First-principles data

When the Co2Sb3 (10-11) surface (No. 167) (film 5.2 angstroms in thickness) is calculated with r2SCAN, the surface energy is 1.04 J/m2.